{"compound": "TiMo2SiN2", "space_group": "P4mm", "system": "on the lattice of CrMo2SiN2", "method": "HSE06", "DOS within ~0.2 eV of E_F [states/eV per atom]": 0.532}